Computed values

crystal; symmetry; system; theory; result; lab value
Ta5S8; No. 12; -; r²SCAN; atomic volume 18.5 Å3/atom; -
VHfTaC3; P3m1; neutral Hf vacancy, 24-atom cell, from the pure elements; GGA-PBEsol; E_form 6.80 eV; -
InSiO3; No. 162; -; DD-r2SCANH; "E_onset (α = 10 μm⁻¹) 5.686 eV; R at 589 nm 7.331 %; 589 nm refractive index 1.743; extinction coefficient κ (λ = 589 nm) 0.000; 193 nm refractive index 1.879; extinction coefficient κ (λ = 193 nm) 0.246"; -
ordered CaS0.8Se0.2; No. 12; (010)-oriented surface, 6.0 Å slab; PBEsol+D3; EA 2.30 eV; -
MgPt2Si2; No. 12; -; WC; mean density of states in a window of roughly ±0.2 eV centred on E_F 0.274 states/eV per atom; -
Sr2PtCu3As4; P-4m2; Pb substituting for As (site 2 of 3), 25% Pb; rMS-RPBEl; mean density of states in a window of roughly ±0.4 eV centred on E_F 0.340 states/eV per atom; -
Fe3PdPtNi2; No. 2; -; GGA-PBEsol; "mean density of states in a window of roughly ±0.4 eV centred on E_F 1.022 states/eV per atom; spin polarisation in the vicinity of the Fermi level -43.06 %; largest on-site spin moment 2.812 μB; E_mix (ref. Fe3Pt2Ni2 and Fe3Pd2Ni2, both C2/m) -2.326 meV/atom"; -
BaMg6Zn4; No. 187; -; PET-OMAD-S (machine-learned potential); atomic volume 21.5 Å3/atom; -
AlSBr; C2/m; neutral S-on-Br antisite, 36-atom cell; HSE06+D3(BJ); "theoretical largest spacing between adjacent energy levels near the Fermi level 3.551 eV; theoretical HOMO-LUMO energy gap ΔE_HL 0.119 eV; net spin magnetisation per cell 1 μB; largest on-site spin moment 0.470 μB"; -
BaOsF6; No. 166; -; r2SCAN+rVV10; total magnetic moment per atom 0.25 μ_B/atom; -
Cu2GaAlS2Se2; No. 5; Cl at the S position, x_Cl = 12.5%; r²SCAN; "lattice constant a 7.730 Å; length of lattice vector b 10.92 Å; cell length c 5.491 Å; ⟨d⟩ from the doped site to its 4 NNs 2.635 Å; volumetric strain based on volume per atom 2.196 %"; -
α-Ti; P63/mmc; (10-11) surface, 15.4 Å film; LDA; work function Φ 4.20 eV; Ti (P63/mmc): work function = 4.14 eV (contact potential)